r2SCAN ΔSCF on r2SCAN+rVV10 geometries predicts that a C atom (bonded to 2 H and 2 C; C-C 1.52 Å) of intact adsorbed BuSH on Mo(110), with half a layer of O in threefold hollows (2×1) (coverage 0.89 per nm²) (remark: its lab check passed, but had no case like this; at best metastable, as a reacted form is lower; the hole is probably overscreened in this small cell) has a core-level C 1s binding energy (from the Fermi level, calibrated to one measured line) of 284.98 eV. PBEsol ΔSCF on r2SCAN+rVV10 geometries predicts that a C atom (in C2H5S; bonded to 2 H, C and S) of the adsorbed product of the step EtSH → SEt* + H* (EtSH dissociates at a bond to H) on pristine Cu(111) (surface coverage 1.14 nm⁻²) (remark: its lab check passed, but had no case like this; the product may have lower forms) has a core-level C 1s binding energy (from the Fermi level, calibrated to one measured line) of 284.58 eV. RPBE ΔSCF on r2SCAN+rVV10 geometries predicts that a C atom (bonded to 3 H and C; one of 2 alike) of intact adsorbed iPrOH on pristine (010) facet of Pnma NiSi (smallest lattice constant b) (surface coverage 0.89 nm⁻²) (remark: its lab check passed, but had no case like this; the thin slab distorts; the surface is metastable, as it has a lower form; the hole is probably overscreened in this small cell) has a core-level C 1s binding energy (from the Fermi level, calibrated to one measured line) of 285.55 eV. RPBE ΔSCF on r2SCAN+rVV10 geometries predicts that a C atom (bonded to H, O and 2 C) of gaseous isopropoxodimethylaluminium (AlMe2(OiPr)) (gas phase, single molecule) (remark: its lab check passed, but lacked some of these elements) has a core-level C 1s binding energy (from the vacuum level, calibrated to one measured line) of 291.79 eV and a core-level C 1s binding-energy shift (relative to C bonded to 4 H in gaseous CH4) of 0.95 eV.